Computed values

In2AlAs2Sb [Cm, no. 8], (010) surface, t_film = 6.5 Å by HSE06 => calculated smallest direct gap 1.304 eV
Pd3Cu7 [C2/m], (100) surface, 19.3 Å film by r2SCAN => density of states within about 0.2 eV of the Fermi level 0.288 states/eV per atom
CaAu2GaAl [P4/nmm, no. 129], (100) surface, t_film = 8.6 Å by HSE06 (remark: doubtful: it includes the strain energy of another functional's geometry) => surface energy 0.9 J/m2
LaY2ScIn4 [R-3m, no. 166], (10-10) surface, t_film = 7.6 Å by r2SCAN+SOC (remark: doubtful: it includes the strain energy of another functional's geometry) => surface energy 1.0 J/m2